PBEsol gives the band of the O-H stretch of hydrogen-bonded OH bonded to two Al (2 modes per cell) at the reacting site before the step O-H* + Ru(EtCp)2 → O-Ru(EtCp)* + EtCpH on hydroxylated α-Al2O3(0001) with a bridging OH density of 15.3 nm⁻² (1.4 nm² cell) (remark: not checked against measurements; rough, from few k-points) an IR intensity per cell summed over both in-plane directions of 1400 km/mol.

PBEsol predicts that the band of the umbrella of SiH3 bonded to Si (one mode per cell) at the reacting site after the step Si2H6(g) → Si2H5* + H* (at two neighbouring top atoms (bare Si and bare Si)) on otherwise hydrogen-terminated Si(111) surface (1.2 nm² cell) (remark: not checked against measurements; the product may have lower forms) has an infrared intensity I⊥ (per cell, field perpendicular to the surface plane) of 35 km/mol.

rev-vdW-DF2 predicts that the band of the O-H stretch of hydrogen-bonded OH bonded to Hf and Si (one mode per cell) at the reacting site before the step O-HfCl3* + H2Se → O-HfCl2(SeH)* + HCl (earlier: HfCl4 binds at O-H and loses Cl as HCl) on (101) surface of α-cristobalite SiO2 with 4.9 Q³ silanols/nm² (1.6 nm² cell) (remark: not checked against measurements) has an infrared intensity I⊥ (per cell, field perpendicular to the surface plane) of 1.0 km/mol.

r²SCAN+rVV10 predicts that the band of the rock of NH2 bonded to Si (4 modes per cell) at the reacting site before the step N-H* + Hf(NMe2)4 → N-Hf(NMe2)3* + HNMe2 on (10-10) surface of β-Si3N4 bearing 4.5 NH2 and 4.5 NH per square nanometer (1.3 nm² cell) (remark: not checked against measurements) has an infrared intensity I⊥ (per cell, field perpendicular to the surface plane) of 1.0 km/mol.

PBEsol gives the band of the O-H stretch of OH bonded to Ga (the lower in wavenumber of 2 such; one mode per cell) at the reacting site after the step O-GaMe2* + H2O → O-GaMe(OH)* + CH4 (earlier: GaMe3 binds at O-H and loses Me as CH4) on amorphous InGaZnO4 slab bearing 6.9 OH per square nanometer of surface (1.2 nm² cell) (remark: not checked against measurements; one small patch, and a learned potential made the glass; the product may have lower forms) an infrared intensity I⊥ (per cell, field perpendicular to the surface plane) of 7.3 km/mol.

PBEsol predicts that the band of the antisymmetric deformation of CH3 bonded to Al and Mo (the lower in wavenumber of 2 such; one mode per cell) at the reacting site after the step AlMe3 → AlMe2* + Me* on clean (110) surface of molybdenum (1.1 nm² cell) (remark: not checked against measurements; the product may have lower forms) has an infrared intensity I⊥ (per cell, field perpendicular to the surface plane) of 2.4 km/mol.